Crystal  Space group  Case  Theory  Remark  CBM effective mass [m_e]
β-SrCN2  R-3m, rhombohedral  +1.6% equibiaxial strain in (0001)  mBJ  doubtful  0.75
cristobalite-type BAsO4  I-4, tetragonal  -  GGA-PBE  -  0.72